Calculated properties

Rh/Ru(0001) at −0.5% strain, 245 °C by RPBE harmonic vibrations → C-O stretch freq. (CO, top site) 2022 cm-1
SmPtSi3 (I4mm, no. 107) by DFT-r2SCAN → theoretical density 8.09 g/cm³, signed distance to the hull of all other phases (positive above) 57 meV/atom, Fermi-level density of states 0.29 per eV per atom
CdSnF4 (C2/c) by DFT-r2SCAN → calculated bandgap energy 2.64 eV
Y2Re2Al (Cmce, no. 64) by DFT-r2SCAN → V/N 21.4 Å^3/atom
TlCaP3O9 (P-6c2) by DFT-r2SCAN → formation energy from the elements -2.46 eV atom⁻¹
NaLuTe2 (R-3m, no. 166), H interstitial (H(i)) by r2SCAN, against HSE06's band edges → donor level below the CBM 1.22 eV, acceptor level above the VBM 0.73 eV, depth of the defect's deepest level from the nearer band edge 0.73 eV
ZnTe (dopant: P, doping density: 10^17/cm³, growth: 700 °C at anion share 0.5) by HSE (33% exact exchange) defect energies in mass action (remark: an upper limit) → log₁₀ of the concentration of compensating charges in cm⁻³ 12
CeAuSb (P6_3/mmc, no. 194), (10-12)-oriented surface by r2SCAN+rVV10 → E_surf 0.76 J m-2
Ta7Mo2In (P4/nmm) by r2SCAN+rVV10 → theoretical density 14.62 g/cm³, cohesive energy per atom 7.35 eV atom⁻¹, Fermi-level density of states 0.83 per eV per atom
ZnSe doped to 10^17.5 cm⁻³ with nitrogen, grown at 450 °C in 10^−1 bar of hydrogen with the anion chemical potential a fraction 0 of the way from the anion-poor to the anion-rich limit, and subsequently annealed at 450 °C by VASP (PBEsol with hybrid band edges) → log10 of the hole concentration in cm⁻³ 16.16, log₁₀(solubility/cm⁻³) 19.38, μ − μ_sat -0.269 eV
CsTi2Se4 (R-3m) by DFT-PBE → theoretical density 4.46 g/cm³, signed distance to the hull of all other phases (positive above) -26 meV/atom, cohesive energy per atom 4.36 eV atom⁻¹, Fermi-level density of states 0.55 per eV per atom
ThAu2Bi (Fm-3m, no. 225) by DFT-PBE → theoretical density 14.08 g/cm³, signed distance to the hull of all other phases (positive above) 35 meV/atom, cohesive energy per atom 4.27 eV atom⁻¹, Fermi-level density of states 0.76 per eV per atom
Sr2SiSe4 (P2_1, no. 4), Na atom occupying a Sr lattice site (Na(Sr)) by the study of a defect (r2SCAN+rVV10, against HSE06's band edges, with one trapped carrier's self-interaction removed) → energy of formation of the defect with the Fermi energy at the gap centre, in the growth limit that favours it -0.49 eV
TbAlCH (R-3m, no. 166) by DFT-r2SCAN (remark: 4f levels left out) → calculated bandgap energy 0.00 eV
HfCoGa5 (I4/mmm, no. 139) by DFT-r2SCAN → formation energy from the elements -0.32 eV atom⁻¹
InSe: monolayer InSe with 1 F and 2 O added, structure f609b8 by our DFT code (PBEsol) → energy referenced to the starting point 0.23 eV